| Crystal | Symmetry | Case | Theory | Remark | Result |
|---|---|---|---|---|---|
| rhombohedral AlLaO<sub>3</sub> | R-3c | vanadium substituting for Al, overall spin moment 0 μB when the defect charge is +2, 1 μB when it is +1 | HSE06 | such energies were too low in their lab check | vertical emission energy if radiative (electron capture at charge +2) 2.94 eV; vertical photoionization energy (electron release from charge +1) 4.80 eV; vertical emission energy if radiative (hole capture at charge +1) 0.67 eV; vertical photoionization energy (hole release from charge +2) 2.53 eV |
| InP | F-43m | Li interstitial at the (111) intrinsic stacking fault, charge state +1 | PBEsol on rescaled r2SCAN geometries (VASP) | not checked against measurements; uncertain by about 0.005 eV from the potential step across the fault | segregation energy (on the lowest site in the fault, negative if bound, from the side of the polar fault on which the guest's energy is lower) 0.157 eV; segregation energy (on the lowest site near the fault, negative if bound, from the side of the polar fault on which the guest's energy is lower) -0.002 eV |
| Ta2AlC | P63/mmc | Sb on C's site | PBEsol on r2SCAN geometries | not checked against measurements | solution energy (against bulk Sb and diamond) 8.77 eV |
| amorphous Al<sub>2</sub>O<sub>3</sub> on an amorphous In<sub>3</sub>GaZn<sub>2</sub>O<sub>8</sub> substrate | - | O atom (bonded to 3 Al at 1.77 to 1.84 Å; 4.7 Å into the amorphous Al2O3 from the interface) in a stack | HSE06 ΔSCF | atoms' shifts narrowly missed their lab check; one small model of the interface | core-level O 1s binding-energy shift (relative to the mean line inside the amorphous Al2O3) 0.47 eV |
| α-quartz SiO2 | P3221 | Mg on Si's site next to interstitial K, in its lowest form at each charge | HSE06 | the supercell may bias an open shell's anisotropy; depends on the cell's size; it may have changed its form; not checked against measurements | change in formation energy at +2% biaxial strain in the (001) plane (charge 0) -391 meV |
| hafnon (HfSiO<sub>4</sub>) | - | Ru interstitial defect, in the energetically most favorable arrangement on its migration route | HSE06 | not checked against measurements | relaxation volume (charge +2, Fermi level at the valence band top) 9.5 Å³; relaxation volume (charge +2, Fermi level at the conduction band bottom) 17.4 Å³ |
| gaseous Co(vtms)(CO)2(NO) | - | name: dicarbonyl(nitrosyl)(vinyltrimethylsilane)cobalt | ωB97M-V//ωB97X-D3(BJ) | spin-contaminated | Co 3d share of the orbital emptied by vertical ionization 42 %; N 2p share of the orbital emptied by vertical ionization 20 %; O 2p share of the orbital emptied by vertical ionization 18 %; C 2p share of the orbital emptied by vertical ionization 14 %; share of the orbital emptied by vertical ionization that lies outside the free atoms' occupied shells 5 %; root-mean-square radius of the orbital emptied by vertical ionization 1.8 Å |
| a free-standing (010) film of 6 cation layers cut from polar orthorhombic (Pca21) ZrO2 | - | polar axis c, with 4 H2O taken up on each face per 27 Å² cell | HSE06 on r2SCAN+rVV10 geometries | not checked against measurements; the bare film is only metastable; some molecules are loosely bound and turn easily; sensitive to the arrangement of H | change in ionisation energy from the bare film (from the bulk band edge, mean of both faces) 0.27 eV |